Calculated properties

hydroxylated wurtzite ZnO(0001) with a bridging OH density of 5.6 × 10¹⁴ cm⁻², O atom (in C2H5O3Zn; bonded to 2 O) of the adsorbed product of the step O-ZnEt* + O3 → O-Zn(CH2CH2-OOOH)* (earlier: ZnEt2 binds at O-H and loses Et as C2H6), adsorbate coverage of 0.92 per nm²; r²SCAN ΔSCF on r²SCAN+rVV10 geometries (remark: its lab check passed, but had no case like this; the slab has an unscreened polarization field; the product may have lower forms; less sure, as electrons probably drifted into a level that the hole pulls down); screening component of the substrate-referenced oxygen 1s binding-energy shift 0.55 eV